Calculated properties

With PBE, we obtain for Ge1 S8 Sb2 Sc2 Sn1 (C222) (remark: doubtful: it includes the strain energy of another functional's geometry) a mixing energy relative to SnScSbS4 and GeScSbS4 in the I-4m2 structure of -2.800 meV per atom.